First-principles data

the reaction Al(acac)(CH3)* → Al(CH3)* + acac* on Ru(0001), acac: acetylacetonate / harmonic transition-state theory on rev-vdW-DF2 (remark: this method missed its lab check on barriers) / log10 of the forward rate constant in s⁻¹ at 200 °C: 1.9 / log10 of the forward rate constant in s⁻¹ at 300 °C: 4.0 / log10 of the forward rate constant in s⁻¹ at 400 °C: 5.5 / log10 of the reverse rate coefficient in s⁻¹ per surface site at 300 °C, for unit coverages of the reacting species: 10.6
the reaction CH3F* → CH3* + F* on Mo(321) / harmonic transition-state theory on rev-vdW-DF2 (remark: this method missed its lab check on barriers) / log10 of the forward rate constant in s⁻¹ at 200 °C: 8.6 / log10 of the forward rate constant in s⁻¹ at 300 °C: 9.1 / log10 of the forward rate constant in s⁻¹ at 400 °C: 9.4 / log10 of the reverse rate coefficient in s⁻¹ per surface site at 300 °C, for unit coverages of the reacting species: -16.1 / common logarithm of the reaction probability per molecule striking the surface from the gas at 300 °C: -1.7
the reaction Rh(C2H4)2(Cp)* → Rh(cyclo[CCHCHCHCH])(C2H4)2* + H* on Rh(211) precovered with 15.7 H per nm², 1.78 nm² cell / harmonic transition-state theory on RPBE//rev-vdW-DF2 (remark: may be too fast, as any rise to the separated fragments isn't counted; the reactant is unbound in this method, so this means little) / log10 of the forward rate constant in s⁻¹ at 200 °C: 9.6 / log10 of the forward rate constant in s⁻¹ at 300 °C: 10.3 / log10 of the forward rate constant in s⁻¹ at 400 °C: 10.7